{"formula": "ordered Sn2Ge1.5Si0.5Pb", "sg": "R3m, no. 160", "xc": "hybrid DFT (HSE06)", "volume [Å³ per atom]": 30.9}
{"formula": "strontium tantalum vanadium oxide Sr3TaVO8", "sg": "R3m, no. 160", "xc": "SevenNet-0 (machine-learned potential)", "volume [Å³ per atom]": 15.6}